Calculated properties

When CsTlFe2Br8 (P-1) is calculated with r2SCAN+U+rVV10, the valence-band separation Ev1 − Ev2 within the VBM spin channel is 0.01 eV.
We ran r2SCAN+U on Ba₂CoO₅Y (#14) and found that its valence-band separation Ev1 − Ev2 within the VBM spin channel is 0.00 eV.